Crystal & Space group & Case & Theory & Remark & Result \\
\hline
ordered CoGe$_{0.5}$Si$_{0.5}$ & Pmn2$_1$, no. 31 & - & DFT (PBE) & - & D(E) averaged from about 0.4 eV below to about 0.4 eV above E$_F$ 0.571 states/eV per atom; near-E$_F$ spin polarization -20.04 %; highest spin magnetic moment among all atomic sites 0.368 μ_B \\
YbRbSSe & R3m, no. 160 & - & MACE-MPA-0 (machine-learned potential) & - & C$_{44}$ 14.83 GPa; highest Γ-point phonon frequency of the simulation cell 191.5 cm^-1 \\
ordered BaZr$_{0.5}$Ti$_{0.5}$O$_3$ & P4/mmm, no. 123 & 1/1 SL & GLLB-SC & doubtful & m$_e$* 0.92 m0 \\
ordered Hf$_{0.5}$Ti$_{0.5}$GeSi & P2, no. 3 & 2/2 SL & revPBE & - & D(E) averaged from about 0.4 eV below to about 0.4 eV above E$_F$ 0.352 states/eV per atom \\
Al2B2N2AsP & P-6m2 & 1 + 1 superlattice & PET-OMat-S+D3(BJ) (machine-learned potential) & - & G$_H$ 44.67 GPa; VRH Young's modulus 114.4 GPa; C$_{11}$ 416.6 GPa; C$_{12}$ 164.8 GPa; C$_{13}$ -0.73 GPa; C$_{33}$ 46.14 GPa \\
ordered SnS$_{0.25}$Se$_{0.25}$Te$_{0.5}$ & Pm, no. 6 & - & GW (G₀W₀@PBEsol) & - & calculated bandgap 0.56 eV \\
AgCuPdSn & Pmn2$_1$, no. 31 & - & DFT (PBEsol) & - & formation enthalpy -0.20 eV/atom \\
VCrMo2N4 & P-3m1, no. 164 & (1,1) superlattice & MACE-MPA-0 (machine-learned potential) & - & G$_H$ 175.0 GPa; VRH Young's modulus 455.8 GPa; C$_{11}$ 589.7 GPa; C$_{12}$ 256.9 GPa; C$_{13}$ 269.0 GPa; C$_{33}$ 702.9 GPa \\
Ru$_2$ZnSn & P4/mmm, no. 123 & - & optB88-vdW & - & formation enthalpy 0.21 eV/atom \\
ordered W$_{0.5}$Mo$_{0.5}$Se$_{0.5}$S$_{0.5}$Te & P3m1, no. 156 & 2/2 SL & rev-vdW-DF2 & doubtful: the gap is so narrow that the bands may be inverted & orientationally averaged effective hole mass (harmonic average) 1.233 m0 \\
CdHg$_2$Zn$_3$Se$_3$S$_3$ & Cm, no. 8 & 1/1 SL & DFT (r2SCAN) & - & m$_e$* 0.08 m0 \\
hexagonal MnNiGe & P63/mmc & - & PET-OMat-S (machine-learned potential) & - & formation enthalpy -0.24 eV/atom \\
BiSbSe$_3$ & - & two-dimensional structure, 2L, θ = 0°, Se aligned over a deeper Se atom & PBE+D3(BJ) & - & interlayer binding energy E$_b$ of the two sheets 0.402 J m-2 \\
Ca$_4$AsPO & P4/mmm, no. 123 & 2/2 SL & MACE-MPA-0 (machine-learned potential) & - & formation enthalpy -1.73 eV/atom \\
Cs$_2$TlInCl$_6$ & R3m, no. 160 & 2/2 SL & DFT (PBE) & - & theoretical density 3.713 g/cm³; avg. NN distance r$_{NN}$ 2.881 Å; length of lattice vector a 7.761 Å; c-axis length 41.03 Å; average nearest-neighbor distance around Tl (CN = 6) 3.044 Å; average nearest-neighbor distance around In (CN = 6) 2.605 Å \\
Mo$_6$IrPt & Pm$\bar{3}$, no. 200 & 1/1 SL & DFT (PBE) & - & D(E) averaged from about 0.4 eV below to about 0.4 eV above E$_F$ 1.119 states/eV per atom \\